Calculated properties

With DFT-r2SCAN, we obtain for intermetallic Zr<sub>3</sub>RuZn<sub>2</sub> [I4/mmm] (ordered I4/mmm structure with 56% unlike-atom pairs) a density of states within about 0.4 eV of the Fermi level of 0.489 states/eV per atom and an energy relative to the P4/mmm order of 27.64 meV/atom.
With PET-OMat-S (machine-learned potential), we obtain for TiWV<sub>2</sub>C<sub>4</sub> (titanium tungsten vanadium carbide) [C2/m] a shear modulus (Hill average) of 194.4 GPa, a Young's modulus (Hill average) of 472.4 GPa, a Poisson's ratio (Hill average) of 0.215, a longitudinal speed of sound in a polycrystal of 8.078 km/s, a transverse speed of sound in a polycrystal of 4.868 km/s and an elastic Debye temperature of 752.6 K.
With DFT-r2SCAN, we obtain for intermetallic Fe<sub>6</sub>GaCd [P4/mmm] (constrained to the Fe<sub>6</sub>GaIn lattice) a density of states within about 0.2 eV of the Fermi level of 0.647 states/eV per atom, a spin polarisation near the Fermi level of -54.79 %, an elastic constant C11 of 127.2 GPa, an elastic constant C12 of 148.6 GPa, an elastic constant C13 of 136.6 GPa and an elastic constant C33 of 157.7 GPa.
With vdW-DF-cx, we obtain for Ta<sub>2</sub>W<sub>3</sub>N<sub>5</sub> (tantalum tungsten nitride) [Amm2] (+2% isotropic strain within the (001) plane) a density of states within about 0.2 eV of the Fermi level of 0.429 states/eV per atom.
Calculations on ordered Zr<sub>0.8</sub>Ti<sub>0.2</sub>N [R-3m] with DFT-PBEsol yield a volume of 11.3 Å³ per atom.
With OFR2, we obtain for ordered MoGe<sub>0.75</sub>Sn<sub>0.25</sub> [Amm2] (at a pressure of 1 GPa) a volume of 19.8 Å³ per atom.
Calculations on CsRbAu<sub>2</sub>SSe [Amm2] with DFT-PBEsol yield a volume of 36.2 Å³ per atom.
Calculations on Sr<sub>2</sub>MgO<sub>2</sub>I<sub>2</sub> [C2/m] (-1% isotropic strain within the (001) plane) with HSE06+BSE yield a refractive index at 589 nm with excitons of 2.196.